The etch step (*Ge)(*Si)(*SiCl)SiCl + HCl(g) → (*Ge)(*SiCl)SiCl2 + *SiH (HCl breaking the Si-Si back bond; Ge in place of one of the site's Si neighbours) on Cl-terminated Si(100)-(2×1) (one Cl per dimer atom) (1.18 nm² supercell) was studied in transition-state theory on HSE06-D3(BJ)//r2SCAN+rVV10 (remark: r2SCAN+rVV10 missed its lab check on barriers; a higher saddle may lie on the way), where its log10 reaction rate (s⁻¹ per free site, from gas, 1 Torr, 25 °C) equals -23.2, its log10 reaction rate (s⁻¹ per free site, from gas, 1 Torr, 250 °C) equals -12.0, its log10 reaction rate (s⁻¹ per free site, from gas, 1 Torr, 600 °C) equals -5.9, its decadic logarithm of the barrier-crossing rate constant in s⁻¹ from the adsorbed state at 25 °C equals -17.6 and its decadic logarithm of the barrier-crossing rate constant in s⁻¹ from the adsorbed state at 250 °C equals -5.5.
Within DD-RSH-CAM, an interstitial Mo atom in tetragonal perovskite BaTiO₃ (remark: the perfect host is probably unstable at 0 K; a lower state may be missing; less sure for a partly filled d or f shell; an unsure finite-size correction; this method missed its lab check) is found to have an E(6+/5+) - E_VBM of 1.87 eV and an E_CBM - E(6+/5+) of 2.49 eV.
The band of the antisymmetric Mo-O stretch of O bonded to Mo (one mode per cell) at the reacting site after the step Si-H* + MoO2Cl2 → Si-MoO2Cl* + HCl on 4H-SiC(0001), with one H on each top Si atom (1.0 nm² cell) was studied in rev-vdW-DF2 (remark: the product may have lower forms), where its ν̃_harm equals 959 1/cm.
the gas-phase ion-pair dissociation e⁻ + CoCl₂(OH) → CoCl(OH)⁺ + Cl⁻ + e⁻ was studied in ωB97M-V//ωB97X-D3(BJ) (remark: not checked against measurements), where its 0 K thermochemical limit for the reaction equals 8.43 eV.
Within harmonic transition-state theory on RPBE//rev-vdW-DF2, CH₃NH* dissociation to CH₂NH* + H* on the CoSi(100) surface exposing both Co and Si is found to have a decadic logarithm of the forward rate coefficient in s⁻¹ at 200 °C of 3.0, a decadic logarithm of the forward rate coefficient in s⁻¹ at 300 °C of 4.6, a decadic logarithm of the forward rate coefficient in s⁻¹ at 400 °C of 5.8 and a base-10 logarithm of the per-site reverse rate constant in s⁻¹ at 300 °C and unit coverages of 8.3.
Within r2SCAN+rVV10, tetragonal (P42/nmc) Hf0.5Zr0.5O2 (clamped to the polar phase's (001) plane at 0% biaxial strain, in its own lowest orientation, one quasi-random Hf16Zr16O64 cell) is found to have an average QTAIM atomic charge of Hf of 2.74 e, an average QTAIM atomic charge of Zr of 2.70 e and an average QTAIM atomic charge of O of -1.36 e.
Within LC-ωPBE-D3(BJ)/SMD//B3LYP-D4, the aqueous cleavage of the B-O bond of B(OH)2-OSi(OH)3 (a cluster model of borosilicate glass) by water (helped by acetic acid) (3 added explicit waters, c(etchant) = 1 mol/L, associative path instead of the lowest path located) (remark: this method missed its lab check) is found to have an activation free energy at 25 °C (largest rise from the reactants or any earlier minimum) of 47.5 kJ mol⁻¹.
The reaction MoCl5 → MoCl4* + Cl* at a full inhibitor layer of p-toluidine (bound by toluidine → C7H8N* + ½ H2; 2.0 per nm²) on clean tungsten (110) surface (cell footprint 1.48 nm², gas pressure set to 10 Pa) was studied in transition-state theory on optB88-vdW//r2SCAN+rVV10 (remark: not checked against measurements; each molecule is taken to wait as the bound ion; the adsorbed precursor is ionized, so this holds only at about one per cell; the inhibitors move aside, over an unknown barrier; the product can fall back, so it assumes a further step that takes 1 s; with estimated vibrations), where its log10(r_net / s⁻¹) per site at 250 °C, competing reactions neglected equals -18.7, its log10(r_net / s⁻¹) per site at 400 °C, competing reactions neglected equals -14.6 and its log10(r_net / s⁻¹) per site at 550 °C, competing reactions neglected equals -12.1.
An O atom (in C5HF6O2; bonded to C, and to Hf of the surface) of reacted hexafluoroacetylacetone (enol) (split into C5HF6O2 (on Hf) and H (on O)) on amorphous HfO₂ surface at a coverage of 6.7 OH per nm² (surface coverage 0.84 nm⁻²) was studied in r2SCAN ΔSCF on r2SCAN+rVV10 geometries (remark: its lab check passed, but had no case like this; one small patch, and a learned potential made the glass; other products may be lower), where its O 1s core ionization energy (relative to the vacuum level of the surface with no adsorbate, calibrated using one experimental peak) equals 536.42 eV, its oxygen 1s core-electron binding energy shift (ΔCEBE) from the same level in the substrate equals 2.07 eV, its O 1s XPS shift due to initial-state effects, measured from the substrate's own peak equals 1.34 eV and its final-state component of the O 1s CLS (referenced to the substrate line) equals 0.73 eV.
Within LAK ΔSCF on r2SCAN geometries, a metal with a share of the trapped electrons at an O vacancy holding one H (charge -1; with two electrons trapped on metals) in a-InGaZnO (In:Ga:Zn = 5:1:6) (remark: not checked against measurements; a learned potential made the glass; without the cell's charged background, about 0.2 eV higher per unit of positive charge; most sites may ionize in a larger cell; some sites aren't minima in HSE06; some sites include a lasting rearrangement of the glass; most sites are probably less stable than at charge +1) is found to have an average In 3d binding energy shift for 14 sites occupied by In, with respect to the In average in the defect-free film of -0.36 eV, a minimum In 3d core-level shift (CLS) across 14 In sites, referenced to the mean In binding energy in the defect-free film of -0.77 eV, an In 3d chemical shift with respect to the average In 3d binding energy in the defect-free film, highest of 14 sites where that atom is indium of -0.02 eV, an In 3d XPS binding-energy shift from the element's average in the defect-free film (mean over the 4 sites 3-fold coordinated by O) of -0.27 eV, a ΔBE(In 3d) vs. the defect-free film's In mean, avg. of the 4 sites bonded to 3 O + 1 H of -0.39 eV and an In 3d XPS binding-energy shift from the element's average in the defect-free film (mean over the 5 sites 4-fold coordinated by O) of -0.37 eV.
Within r2SCAN+rVV10, the reaction O-Hf(NEtMe)3* + MeNH2 → O-Hf(NHMe)(NEtMe)2* + HNEtMe (co-reactant's ligand exchange; following O-H* + Hf(NEtMe)4 → O-Hf(NEtMe)3* + HNEtMe; the grafted Hf is bonded to one O and one OH of the surface) on low-cristobalite SiO₂(101) with 4.9 single silanol groups per square nanometre (surface cell area 1.63 nm²) is found to have a Bader partial charge of the reacting hafnium atom at the transition state of 2.52 e and a Bader partial charge of the reacting hydrogen atom at the transition state of 0.48 e.
Within a mean-field microkinetic model on optB88-vdW//rev-vdW-DF2 (worse than guessing on published processes), thermally driven Ru ALD on the Ru(0001) substrate from the acetylacetonate precursor Ru(acac)2(CO)₂ with subsequent O₃ and final H₂ doses (doses: 10 Pa for 2 s then 100 Pa for 10 s then 100 Pa for 10 s, with 5 s purges, acac: acetylacetonate) (remark: this model missed its lab check; the model has no sink for the precursor's carbon, so any that stays limits growth; no growth of Ru, with solid RuO2 favoured; that may be false, as this functional puts deposition too far uphill) is found to have a net number of Ru atoms deposited per unit area per cycle at 100 °C of 0.00 atoms/nm².